Computed values

Crystal, Symmetry, Case, Functional, Minimum B-Mo distance [angstrom]
molybdenum, "Im-3m, #229", "pair of substitutional titanium (replacing molybdenum) and interstitial boron atoms, 108-site supercell, 4.81 Å apart, sharing 1 host neighbour, B beside 6 Mo", r²SCAN, 1.98